PET-OMAD-S (machine-learned potential) predicts that BeZnCuGaSe$_4$ [I$\bar{4}$, tetragonal] has a transverse speed of sound in a polycrystal of 2.501 km/s and an elastic Debye temperature of 304.0 K.
SevenNet-l3i5 (machine-learned potential) predicts that Mg3HfTiMnN6 [C2] has a transverse speed of sound in a polycrystal of 4.104 km/s and an elastic Debye temperature of 627.6 K.
PET-OMat-S (machine-learned potential) gives Mo$_4$CoNi$_3$Ge$_4$ [Pm, monoclinic] a transverse speed of sound in a polycrystal of 2.953 km/s and an elastic Debye temperature of 412.9 K.
PBEsol gives BaSrGa$_4$Te$_8$ [C222, orthorhombic] a transverse speed of sound in a polycrystal of 1.660 km/s and an elastic Debye temperature of 171.2 K.
HSE06 gives B2 Mo$_{0.5}$W$_{0.5}$ [Pm$\bar{3}$m, cubic] a transverse speed of sound in a polycrystal of 3.264 km/s and an elastic Debye temperature of 433.5 K.
PBEsol gives Ca2Sn2SeS3 [I4/mmm] a transverse speed of sound in a polycrystal of 2.735 km/s and an elastic Debye temperature of 314.6 K.
PET-OMAD-S (machine-learned potential) predicts that K$_4$Pt$_2$TeSe$_3$ [Cm, monoclinic] has a transverse speed of sound in a polycrystal of 1.561 km/s and an elastic Debye temperature of 171.2 K.
PBEsol gives MgZnSiGeP$_4$ [I$\bar{4}$, tetragonal] a transverse speed of sound in a polycrystal of 3.514 km/s and an elastic Debye temperature of 427.8 K.
PET-OMat-S (machine-learned potential) gives Ba$_4$Zn$_6$TlGaSn$_8$ [I$\bar{4}$2m, tetragonal] a transverse speed of sound in a polycrystal of 1.612 km/s and an elastic Debye temperature of 177.7 K.
MACE-MPA-0+D3(BJ) (machine-learned potential) gives CdMg3Zn2O6 [Cm] a transverse speed of sound in a polycrystal of 2.787 km/s and an elastic Debye temperature of 401.4 K.
Stillinger-Weber (force field) predicts that Cd$_8$Hg$_2$Te$_3$SSe$_6$ [Pm, monoclinic] has a transverse speed of sound in a polycrystal of 1.988 km/s and an elastic Debye temperature of 214.2 K.
PBEsol gives AlIn2GaN4 [I-4] a transverse speed of sound in a polycrystal of 3.591 km/s and an elastic Debye temperature of 507.5 K.